Simulation summary

formula & space group & case & expt. & method & remark & result \\
\hline
ZnTe & F-43m & - & density = 5.64 g/cm³ (300 K), a = 6.08 Å (zincblende (B3)) & r2SCAN meta-GGA & - & mass density 5.609 g/cc; average nearest-neighbour interatomic distance 2.647 angstrom; length of lattice vector a 6.114 angstrom; average Zn-site bond length (4 nearest neighbors) 2.647 angstrom \\
MgCuZn2Se4 & I-42m & on the lattice of MgAgZn2Se4 & - & r2SCAN meta-GGA & without LO-TO splitting & ω_max(Γ) 248 cm^-1 \\
tetragonal Be2Cd3SeTe4 & #119 & - & - & PET-OMat-S+D3(BJ) (machine-learned potential) & - & mean atomic volume 27.8 Å³ per atom \\
trigonal Mn2Sb2Sr & #164 & +2% biaxial strain in the (0001) plane, other dimensions held & - & r2SCAN+SOC & not the ground state & density of electronic states g(E) within roughly 0.2 eV on either side of the Fermi level 0.507 states/eV per atom; largest atomic spin magnetic moment 4.148 μ_B; magnitude of the largest atomic orbital magnetic moment 0.019 μ_B \\
tetragonal BeSe2Zn & #122 & - & - & DD-RSH-CAM & - & calculated bandgap energy 3.99 eV \\
tetragonal AuBaSb & #109 & - & - & HSE06 hybrid DFT & - & calculated bandgap energy 0.00 eV \\
Al7As3Sb4 & R3m & - & - & MGGAC & - & harmonic mean of the directional hole effective masses 0.370 mₑ \\
tetragonal CHf2O & #141 & - & - & r2SCAN meta-GGA & - & resistivity ρ at 300 K 22.1 uOhm cm \\
trigonal C2Sc2Y & #164 & - & - & DFT-LDA & - & density of electronic states g(E) within roughly 0.4 eV on either side of the Fermi level 0.538 states/eV per atom \\
BaTe & P63/mmc & at 1.5 GPa & BaTe (Fm-3m) at ambient pressure: refractive index = 2.52 (at 535 nm); BaTe (rock-salt, Fm-3m) at ambient pressure: electronic permittivity = 5.66 & r2SCAN+D4 & - & min. optical phonon freq. at Γ (imag. as negative) 62.85 cm^-1; mean electronic dielectric constant ε∞ 5.446; orientationally averaged refractive index in the long-wavelength limit 2.334; ne − no 0.030 \\
monoclinic Ge3SiTiW & #5 & - & - & r2SCAN meta-GGA & - & enthalpy of formation -0.15 eV per atom \\
orthorhombic Al2Ni & #71 & - & - & DFT (PBEsol) & - & mean atomic volume 13.1 Å³ per atom \\
rhombohedral Al4Ir2Ti & #166 & on the lattice of Ir2CuAl4 & - & PET-OMAD-S (machine-learned potential) & - & min. optical phonon freq. at Γ (imag. as negative) 91.13 cm^-1 \\
RbCd4P2As & R-3m & - & - & DFT (PBEsol) & - & GH 22.43 GPa; E_Hill 57.26 GPa; elastic constant C11 88.50 GPa; elastic constant C12 36.58 GPa; elastic constant C13 22.19 GPa; elastic constant C33 58.14 GPa \\
Y2RuSi & Amm2 & - & - & r2SCAN+rVV10 & - & density of electronic states g(E) within roughly 0.2 eV on either side of the Fermi level 0.533 states/eV per atom; average band velocity magnitude at EF 3.492 10⁵ m/s \\
tetragonal GeMgS4Tl2 & #121 & - & - & HSE06 hybrid DFT & - & mean atomic volume 24.9 Å³ per atom \\